adsorbate-free Rh (111) facet, surface Rh atom (bonded to 9 Rh, and to C of the adsorbate; 0.1 Å above the adsorbate-free surface's top heavy atom; one of 2 alike) beside reacted Cr(CO)6 (split into C4CrO4 (on Rh) and 2 × CO (on Rh)), 1.01 nm⁻² coverage by RPBE ΔSCF on r2SCAN+rVV10 geometries (remark: its lab check passed, but had no case like this; other products may be lower) -> binding energy of the Rh 3d5/2 photoemission line (zero at the Fermi level, calibrated using one measured line) 306.84 eV, ΔBE(Rh 3d5/2) vs. the substrate peak -0.38 eV
aqueous conversion of [CdBr(H2O)5]⁺ (distorted octahedral, singlet) to [CdBr(H2O)3]⁺ (tetrahedral, singlet), balanced with H2O(l) by PBE0-D3(BJ)/SMD//B3LYP-D4 with no outer waters (remark: not checked against measurements) -> standard Gibbs energy change at 25 °C 7.4 kJ mol⁻¹
SF6 adsorbed on bare monoclinic HfO2(001), coverage 0.95 per nm², intact by HSE06-D3//r2SCAN+rVV10 (remark: not checked against measurements; the surface is metastable, as it has a lower form) -> adsorption energy (negative if bound) -0.34 eV
RuCp2 adsorbed on fluorinated monoclinic ZrO2(001), with 7.5 bridging F per nm², not dissociated, surface concentration 0.93E14 cm-2 by r2SCAN+rVV10 -> shortest C_ads–Zr_surf bond distance 2.86 Å, largest C-C bond length change, adsorbed minus free molecule 0.016 Å, largest Δd(Ru-C) on adsorption -0.015 Å
O vacancy near the SiO2/Si0.75Ge0.25(001) interface, with Si0.75Ge0.25 strained to Si, 2.0 Å into the amorphous SiO2 from interface 1, total charge 0, reaction: Si-Si + HF → Si-F + H-Si by DFT-HSE06 (remark: one path at one site in one model; may include a change elsewhere in the stack; not checked against measurements) -> forward activation energy 1.14 eV, reverse energy barrier 2.60 eV, reaction energy, ΔE -1.46 eV
elemental silicon, Cr-In pair (Cr_i–In_Si), +1 charge state, spin-2, near-Cs symmetry by r2SCAN on HSE06 geometries -> total spin population on the Cr atoms 3.60 electrons, total spin population on the In atoms -0.02 electrons, total spin population on the Si atoms 0.42 electrons
monoclinic Hf0.75Zr0.25O2, space group P21/c, with Ti substituted on 6.25% of the cation sublattice, zero pressure, one Hf23Zr7Ti2O64 SQS by r2SCAN+rVV10 -> mass density 8.916 g cm⁻³, effective polar phonon frequency 341 cm^-1
amorphous ZrO2 on amorphous Al2O3, O vacancy (charge +1; spin moment 1 μB; 0.1 Å into the amorphous Al2O3 from the interface; nearest its centre are O at 0.3 Å, Al at 1.8 Å and Zr at 2.1 Å) in a stack by PBEsol on HSE06 geometries (remark: atoms' shifts narrowly missed their lab check; one small model of the interface; atoms move off their sites; the defect has rebonded away from its first site) -> defect-induced initial-state O 1s binding-energy shift for one atom 2.9 Å from the defect center (lower-valued of 2 site types at that distance) 0.36 eV, initial-state O 1s core-electron binding energy shift (ΔCEBE) induced by the defect on one atom lying 2.9 Å from its centre, the higher in value of 2 classes at that radius 0.54 eV, initial-state O 1s binding energy shift due to the defect, for a single atom 3.0 Å from the defect centre 0.30 eV, defect-induced ΔEB(O 1s) (initial state, one atom 3.1 Å from the defect center, 3rd highest of 3 distinct values there) 0.16 eV, initial-state contribution to the defect-induced O 1s binding-energy shift ΔEB of an individual atom 3.1 Å from the defect center (algebraically 2nd highest of 3 distinct shifts at that distance) 0.40 eV, initial-state O 1s core-level shift (CLS) in binding energy due to the defect for a single atom at 3.1 Å from its centre (highest in value of 3 inequivalent sites there) 0.48 eV
nitrogen-vacancy–fluorine complex near the interface of Al2SiO5-capped GaN(0001), 1.5 Å from the Al2SiO5/Ga-face GaN(0001) interface (interface 1), on the GaN side by DFT-r2SCAN (remark: one site in one model; the defect moves or rebonds away from this site; its depth differs with its charge; not checked against measurements) -> fluorine binding energy (> 0 if bound) relative to the interstitial 5.1 Å within GaN, EF at the CBM of GaN 2.80 eV
In-Zn-O in the amorphous phase (In:Zn at. ratio 1:1), O atom (neighbours Zn at 1.95 Å (which has 4 O), Zn at 1.95 Å (4 O), In at 2.08 Å (6 O), In at 2.53 Å (5 O); 2.95 Å from the defect) at an O vacancy holding one H (charge -1; as H on metal; the missing O was bonded to 1 In and 2 Zn; nearest metals Zn at 1.7 Å, Zn at 1.9 Å, In at 2.1 Å, Zn at 3.3 Å and Zn at 3.5 Å) by LAK ΔSCF on r2SCAN geometries (remark: not checked against measurements; a learned potential made the glass; it may ionize in a larger cell; metals trap two of the electrons, and in HSE06 such forms are almost never as stable as charge +1; without the cell's charged background, about 0.2 eV higher per unit of positive charge) -> core-electron binding energy shift ΔCEBE of O 1s from the O mean in the defect-free film 0.00 eV
gaseous SiH3Cl, name: chlorosilane by binary-encounter-Bethe (BEB) theory on G0W0 levels//ωB97X-D3(BJ) (remark: not checked against measurements) -> electron-impact ionisation rate coefficient for Maxwellian electrons at kT = 2 eV 1.2e-16 m³/s, electron-impact ionisation rate coefficient for Maxwellian electrons at kT = 3 eV 1.3e-15 m³/s, electron-impact ionisation rate coefficient for Maxwellian electrons at kT = 5 eV 9.9e-15 m³/s, electron-impact ionisation rate coefficient for Maxwellian electrons at kT = 10 eV 5.5e-14 m³/s
thermal ALD of TiSi on Si-terminated TiSi(210) (axes b < c < a) from Ti(N(CH3)2)3Cp, then SiCl4, then H2, doses: 10 Pa for 2 s then 100 Pa for 10 s then 100 Pa for 10 s, with 5 s purges by a mean-field microkinetic model on RPBE//rev-vdW-DF2 (worse than guessing on published processes) (remark: this model missed its lab check; the model has no sink for the precursor's carbon, so any that stays limits growth; some by-products' volatility is assumed; no growth of TiSi; that may be false, as this functional puts deposition too far uphill) -> net Si atom uptake per ALD cycle at 400 °C 0.00 atoms/nm², net Ti atom uptake per ALD cycle at 400 °C 0.00 atoms/nm²